DFT results

[r²SCAN on r²SCAN+rVV10 geometries] Si(100)-(2×1):H,OH with one of each on every dimer and all OH along the same edge of the row, surface Si atom (bonded to 3 Si, and to Si of the adsorbate; 1.5 Å below the adsorbate-free surface's top heavy atom) beside reacted SiCl2 (turned into Cl2HOSi (with OH from the slab, on Si)), at a coverage of 0.85/nm² (remark: the surface is metastable, as it has a lower form; other products may be lower): ground-state partial charge on Si from Bader analysis = 0.09 e, Bader charge on Si in the core-hole state, including the charge of the hole = -1.49 e
[r2SCAN] 4H-SiC, S-on-C substitution neighboring O at an interstitial site, 4H polytype, charge 0, on the C site with 4 Si at 1.89 Å, atom: Si with 1 O at 1.74 Å, 3 C at 1.88 to 1.94 Å and 1 S at 2.27 Å, 1.7 Å from the defect: ground-state q_Bader(Si) = 2.79 e, Si Bader charge variation ΔQ with respect to the perfect lattice = 0.06 e